Calculated properties

Within r2SCAN on HSE06 geometries, Ga on Al's site next to a vacancy of Al in alpha-Al2O3 (R-3c) (charge -2, spin 1/2, about C1 symmetry, nucleus: O with 3 Al at 1.86 to 2.00 Å, with the most spin) (remark: in a test radical the isotropic part was over 25% off the all-electron value) is found to have an isotropic ¹⁷O hyperfine coupling a of -90.8 MHz and an axial ¹⁷O hyperfine coupling b (A∥ = a + 2b) of -109 MHz. Within r2SCAN on HSE06 geometries, the complex formed by a C atom occupying an O lattice site and a Zr atom occupying a Hf lattice site (CO–ZrHf) in monoclinic HfO2 (P21/c, #14) (charge +3, spin 1/2, on the O site with 3 Hf at a mean 2.08 Å, about C1 symmetry, nucleus: O with 4 Hf at 2.12 to 2.28 Å, 2.52 Å from the atom with the most spin) (remark: in a test radical the isotropic part was over 25% off the all-electron value) is found to have an isotropic ¹⁷O hyperfine coupling a of -15.6 MHz and an axial ¹⁷O hyperfine coupling b (A∥ = a + 2b) of -3.62 MHz. Within PBEsol on HSE06 geometries, a Sb atom occupying a Hf lattice site (SbHf) in HfZrO4 (Pc, #7) (polar orthorhombic phase, Hf and Zr in alternate (001) planes, charge 0, spin 1/2, about C1 symmetry, nucleus: O with 1 Hf at 2.06 Å and 2 Zr at 2.06 to 2.18 Å, 2.59 Å from the atom with the most spin) (remark: this charge is never the stable one) is found to have an isotropic ¹⁷O hyperfine coupling a of -25.5 MHz, an axial ¹⁷O hyperfine coupling b (A∥ = a + 2b) of -5.05 MHz, a quadrupole coupling eQVzz/h of ¹⁷O of -1.44 MHz and a net spin on the atom (in its Voronoi cell) of 0.044 electrons. La on Zr's site next to a vacancy of O in monoclinic ZrO2 (P21/c) (charge -2, spin 1/2, on the O site with 3 Zr at a mean 2.09 Å, about C1 symmetry, nucleus: O with 3 Zr at 2.06 to 2.14 Å, 3.72 Å from the atom with the most spin) was studied in r2SCAN on HSE06 geometries (remark: in a test radical the isotropic part was over 25% off the all-electron value), where its isotropic ¹⁷O hyperfine coupling a equals -17.5 MHz and its axial ¹⁷O hyperfine coupling b (A∥ = a + 2b) equals -3.20 MHz. The complex formed by a Hf atom occupying a Si lattice site and a S atom occupying an O lattice site (HfSi–SO) in alpha-quartz SiO2 (charge -1, spin 1/2, about C1 symmetry, nucleus: O with 2 Si at 1.61 to 1.62 Å, 3.39 Å from the atom with the most spin) was studied in DFT-HSE06 (remark: this charge is never the stable one), where its isotropic ¹⁷O hyperfine coupling a equals -12.8 MHz, its axial ¹⁷O hyperfine coupling b (A∥ = a + 2b) equals -1.05 MHz, its quadrupole coupling eQVzz/h of ¹⁷O equals -5.39 MHz, its field-gradient asymmetry η equals 0.27, its net spin on the atom (in its Voronoi cell) equals 0.029 electrons and its net s spin on the atom (in its PAW sphere) equals 0.001 electrons. Within DD-PBE0 on HSE06 geometries, the complex formed by a F atom occupying an O lattice site and a F atom occupying an O lattice site (FO–FO) in cubic Y2O3 (Ia-3, #206) (charge +1, spin 1/2, about C1 symmetry, nucleus: O with 4 Y at 2.21 to 2.30 Å, 4.66 Å from the atom with the most spin) (remark: this charge is never the stable one) is found to have an isotropic ¹⁷O hyperfine coupling a of -14.9 MHz, an axial ¹⁷O hyperfine coupling b (A∥ = a + 2b) of -3.61 MHz and a net spin on the atom (in its Voronoi cell) of 0.070 electrons. The complex formed by a B atom occupying a Mg lattice site and a Mg vacancy defect (BMg–VMg) in MgO (charge 0, spin 1/2, about Cs symmetry, nucleus: O with 5 Mg at 2.02 to 2.07 Å, 3.06 Å from the atom with the most spin, mean of 2 alike) was studied in DFT-HSE06 (remark: HSE06, which gave the structure, may spread the hole too far), where its isotropic ¹⁷O hyperfine coupling a equals -4.28 MHz, its axial ¹⁷O hyperfine coupling b (A∥ = a + 2b) equals -6.78 MHz, its quadrupole coupling eQVzz/h of ¹⁷O equals 0.98 MHz, its field-gradient asymmetry η equals 0.43, its net spin on the atom (in its Voronoi cell) equals 0.039 electrons and its net s spin on the atom (in its PAW sphere) equals 0.001 electrons. Within DD-PBE0 on HSE06 geometries, N on O's site next to Sn on Ga's site in β-Ga2O3 (C2/m) (charge +1, spin 1/2, on the Ga site with 6 O at a mean 2.00 Å and the O site with 3 Ga at a mean 1.87 Å, about Cs symmetry, nucleus: O with 3 Ga at 1.84 to 1.97 Å, 2.91 Å from the atom with the most spin) is found to have an isotropic ¹⁷O hyperfine coupling a of -6.67 MHz, an axial ¹⁷O hyperfine coupling b (A∥ = a + 2b) of -5.21 MHz, a quadrupole coupling eQVzz/h of ¹⁷O of 5.97 MHz and a net spin on the atom (in its Voronoi cell) of 0.029 electrons.